DFT results

a (31-1)-oriented Zr3Ca2O8 surface (C2/m, monoclinic) was studied in r2SCAN, where its surface energy σ equals 0.91 J m-2. a (100)-oriented ZnPtIr2Ti2 surface (C2/m, monoclinic) was studied in PBEsol, where its surface energy σ equals 2.38 J m-2. Within r2SCAN, a (0001)-oriented InScO2 surface (R-3m, rhombohedral) is found to have a surface energy σ of 0.40 J m-2. The (111) surface of Mg3Se2S (C2) was studied in r²SCAN+rVV10, where its surface energy σ equals 0.67 J m-2.